[ωB97X-D3(BJ)] transition state of the gas-phase ligand exchange Sb(N(CH3)2)3 + Al(CH3)3 → Sb(N(CH3)2)2(CH3) + Al(N(CH3)2)(CH3)2, on the singlet potential energy surface: Al-N distance (forming bond) = 1.92 angstrom, MBO(Al···N) for the bond being formed = 0.61
[B3LYP-D4/C-PCM] TS of Al-N bond scission in AlF2(H2O)-NHAl(OH)2(H2O) (AlN cluster model) via acid hydrolysis by H3O⁺ in aqueous solution, 3 further explicit waters, etchant at 1 mol/L, hydrolysis; at this point: Al-N breaks: length of the Al–N bond to the leaving group = 3.263 angstrom, magnitude of the imaginary wavenumber = 66 cm⁻¹